{"compound": "single Sb adatom on W(110)-(2×1)-O with 0.5 ML of O in threefold hollow sites", "system": "unreacted with the surface", "method": "r²SCAN+rVV10", "remark": "this method missed its lab check", "adatom binding energy Eb, free-atom reference (positive = bound) [eV]": 3.43}
{"compound": "Pd adatom on Ir(111)", "system": "unreacted with the surface", "method": "RPBE", "remark": "the same calculation in r2SCAN+rVV10 missed its lab check", "adatom binding energy Eb, free-atom reference (positive = bound) [eV]": 2.94}
{"compound": "isolated Ir adatom on clean m-ZrO2(-111)", "system": "unreacted with the surface", "method": "HSE06+D3(BJ)//r²SCAN+rVV10", "remark": "the same calculation in r2SCAN+rVV10 missed its lab check; rests on an intact structure that is metastable against reacting with the surface", "adatom binding energy Eb, free-atom reference (positive = bound) [eV]": 2.83}